First-principles data

Pt₄La₃Ge₄ (Immm, no. 71), neutral missing La atom (12-fold site), 33-atom supercell, referenced to the pure elements by PBEsol -> formation enthalpy 4.56 eV